## CsRbAl2S4 (C2), [010] axis strained uniaxially by -1%
PBEsol results
remark: without LO-TO splitting
ω_max(Γ): 519 cm^-1

## elpasolite Cs2KAlF6 (Fm-3m)
PBEsol results
wavenumber of the lowest-lying optical phonon at the Brillouin zone centre (negative if imaginary): 68.39 cm^-1
lattice thermal conductivity at 300 K, averaged over x, y and z: 1.146 W/mK
lattice thermal conductivity (κ_xx + κ_yy + κ_zz)/3 at 300 K with one isotope per element: 1.147 W/mK

## V5Ag (Cmmm)
PBEsol results
K_0: 184 GPa

## RuPt (P-3m1)
r²SCAN+rVV10 results
formation energy: 0.01 eV atom⁻¹

## Sn3S5Se (P3m1)
r²SCAN+D3(BJ) results
density: 4.802 g cm⁻³
⟨d_NN⟩: 2.632 Å
a-axis lattice constant: 3.607 Å
c-axis length: 18.27 Å
avg. NN distance at the Sn site (6 neighbors): 2.637 Å

## YCuBC (P4/nmm)
PET-OMat-S (machine-learned potential) results
C44: 73.08 GPa
ν_VRH: 0.258
speed of sound (longitudinal, polycrystalline): 6.515 km/s
shear sound speed (polycrystalline): 3.722 km/s
Debye temperature from elastic constants: 529.2 K

## PdRh2Al3 (P-3m1)
PET-OMAD-S (machine-learned potential) results
Γ-point frequency of the computational cell's topmost phonon branch: 308.4 cm^-1

## YAuOSe (Cmme)
HSE06 results
calculated VBM–CBM gap: 1.26 eV

## FrLuS2 (P63/mmc)
PET-MAD-S 1.6+D3(BJ) (machine-learned potential) results
C44: 18.41 GPa
ν_VRH: 0.265
speed of sound (longitudinal, polycrystalline): 3.455 km/s
shear sound speed (polycrystalline): 1.953 km/s
Debye temperature from elastic constants: 212.5 K

## MgPb4Te2S2Se (C2/m)
HSE06 results
calculated VBM–CBM gap: 0.97 eV

## Cd5SSeTe3 (R3m)
SCAN+rVV10 results
hole conductivity effective mass (directional harmonic mean): 0.195 m0

## In5NP2As2 (R3m), at 2 GPa
r2SCAN results
a-axis lattice constant: 4.070 Å
c-axis length: 50.18 Å
density: 5.535 g cm⁻³
⟨d_NN⟩: 2.444 Å
shortest bond length from In to its first coordination sphere: 2.153 Å
maximum distance from In to its first-shell neighbors: 2.605 Å

## Ga2Se2Te (I41md), biaxially strained by +3% in the (100) plane
r2SCAN results
wavenumber of the lowest-lying optical phonon at the Brillouin zone centre (negative if imaginary): 40.58 cm^-1
mean clamped-ion dielectric constant: 6.022
directionally averaged long-wavelength refractive index: 2.454

## Ti2NbGe2Si4 (C222)
r2SCAN results
density: 5.579 g cm⁻³
⟨d_NN⟩: 2.567 Å
a-axis lattice constant: 4.811 Å
b: 8.324 Å
c-axis length: 6.634 Å
avg. NN distance at the Nb site (10 neighbors): 2.725 Å

## Ti2GaC (R3m)
vdW-DF2 results
volume per atom: 14.6 Å³ per atom

## SrGa4O7 (C2/c), [010] axis strained uniaxially by -0.75%
r2SCAN results
wavenumber of the lowest-lying optical phonon at the Brillouin zone centre (negative if imaginary): 74.20 cm^-1
mean clamped-ion dielectric constant: 3.112
directionally averaged long-wavelength refractive index: 1.764

## Sn3S2I2 (C2/m)
HISS results
hole conductivity effective mass (directional harmonic mean): 0.223 m0

## CsAcSeTe (R3m), [0001] axis strained uniaxially by -0.8%
PET-OMat-S (machine-learned potential) results
energy relative to the unstrained structure: 0.248 meV atom⁻¹
applied uniaxial stress (σ > 0 for tension): -0.241 GPa

## Sn3PbSi2 (Imm2), biaxially strained by +3.6% in the (100) plane
PBEsol results
remark: without LO-TO splitting
ω_max(Γ): 308 cm^-1

## YIn2AlN4 (Pm), on the lattice of YGa2AlN4
HSE06 results
calculated VBM–CBM gap: 2.36 eV

## ZrSi4C2Ge3 (Imm2)
PBEsol results
K_0: 113 GPa

## Ag2ZnGeTe4 (I-42m)
LDA results
formation energy: -0.08 eV atom⁻¹

## ZrNi2Cu (I4/mmm)
PBEsol results
formation energy: -0.34 eV atom⁻¹

## LiRhF4 (Cmmm), +2.4% uniaxial strain along [010]
r2SCAN results
remark: without LO-TO splitting
ω_max(Γ): 572 cm^-1

## MgVRh2 (P4/mmm)
PBEsol results
density of states within about 0.2 eV of the Fermi energy: 0.992 states/eV per atom
mean Fermi speed: 3.303 10⁵ m/s
unscreened plasma energy averaged over polarisation directions: 5.167 eV
intraband plasma frequency ω_p (E ∥ ab): 4.614 eV
intraband plasma energy for polarisation parallel to the c axis: 6.126 eV
ρ × λ (directional average): 7.399 10⁻¹⁶ Ω m²

## molybdenum trichloride (MoCl3) (R-3c)
PBEsol results
remark: not the ground state; without LO-TO splitting
ω_max(Γ): 322 cm^-1

## LiCdPSe4 (I-4)
r2SCAN results
hole conductivity effective mass (directional harmonic mean): 0.824 m0

## RuRhAl (Cmcm), in the RuCoAl lattice
HSE06 results
wavenumber of the lowest-lying optical phonon at the Brillouin zone centre (negative if imaginary): -92.17 cm^-1

## Pt2RhAuZn2 (I4/mmm)
r²SCAN+SOC results
formation energy: -0.32 eV atom⁻¹

## Sc6Al2O (Fm-3m)
HSEsol results
calculated VBM–CBM gap: 0.00 eV

## CrMoNi8 (P4/m)
PET-OMat-S (machine-learned potential) results
volume per atom: 11.2 Å³ per atom

## CuInSiS4 (I-4), biaxially strained by +0.5% in the (001) plane
r²SCAN+D4 results
volume per atom: 21.5 Å³ per atom